Simulation summary

C6H6O7 (space group P2_12_12_1, no. 19), at p = 2 GPa | rVV10 (remark: doubtful) | CBM effective mass: 5.19 m0
FeNb2S6 (space group Cm), -0.8% uniaxial strain along [010] | vdW-DF-C09 (remark: doubtful) | CBM effective mass: 0.52 m0
C6H8As2 (space group P21/c) | HLE17 | CBM effective mass: 0.51 m0
alpha-CF4 | r2SCAN+D4 | CBM effective mass: 0.67 m0